Calculated properties

Formula  System  Method  Remark  Result
Nb in place of one Si atom in the top plane of the Si-terminated IrSi(011) surface  axes b < a < c  RPBE on rescaled rev-vdW-DF2 geometries  the same calculation in rev-vdW-DF2 missed its lab check on pure metals  E_sub (Nb replacing Si, solid Nb and Si as references) 1.31 eV
gaseous CoCp(CO)2  name: dicarbonyl(cyclopentadienyl)cobalt  G0W0@ωB97X-D3(BJ)//ωB97X-D3(BJ)  not checked against measurements  negative of the energy of occupied level 19 relative to vacuum, counted from the highest, degenerate levels grouped 27.5 eV; negative of the energy of occupied level 20 relative to vacuum, counted from the highest, degenerate levels grouped 34.4 eV